Simulation summary

RPBE predicts that cuprite (cuprous oxide) has a lowest optical phonon at the zone centre (negative if imaginary) of 78.08 cm⁻¹.
DFT-r2SCAN predicts that ThAu2 (P6/mmm) has a lowest optical phonon at the zone centre (negative if imaginary) of 63.21 cm⁻¹.
PET-OMAD-S (machine-learned potential) predicts that ZrTaSiGe (Pmmm) has a lowest optical phonon at the zone centre (negative if imaginary) of -66.00 cm⁻¹.
DFT-PBEsol gives MoSnSi (P3_212) (-3% (0001) biaxial strain) a lowest optical phonon at the zone centre (negative if imaginary) of 101.8 cm⁻¹.